DFT results

r2SCAN meta-GGA run on Ga6(BO3)5F3 (space group P63/m) finished: bulk over shear modulus = 1.89, longitudinal sound speed = 7.54 km/s, transverse sound speed = 4.20 km/s, mean sound speed = 4.67 km/s, Debye temperature = 653 K, minimum lattice thermal conductivity = 2.0 W/(m K)
r2SCAN meta-GGA run on tetragonal Rh4Sc3Ge (space group P4/mmm) (remark: metallic, and in good metals electrons carry most of the heat) finished: bulk over shear modulus = 3.35, longitudinal sound speed = 5.32 km/s, transverse sound speed = 2.46 km/s, mean sound speed = 2.77 km/s, Debye temperature = 329 K, minimum lattice thermal conductivity = 0.91 W/(m K)
r2SCAN+rVV10 run on triclinic C14H26N2O12Zn (space group P-1) finished: bulk over shear modulus = 2.71, longitudinal sound speed = 4.35 km/s, transverse sound speed = 2.16 km/s, mean sound speed = 2.43 km/s, Debye temperature = 352 K, minimum lattice thermal conductivity = 1.1 W/(m K)
r2SCAN meta-GGA run on monoclinic GaPt5Ti6 (space group C2/m) (remark: metallic, and in good metals electrons carry most of the heat) finished: bulk over shear modulus = 2.32, longitudinal sound speed = 5.02 km/s, transverse sound speed = 2.63 km/s, mean sound speed = 2.94 km/s, Debye temperature = 351 K, minimum lattice thermal conductivity = 0.92 W/(m K)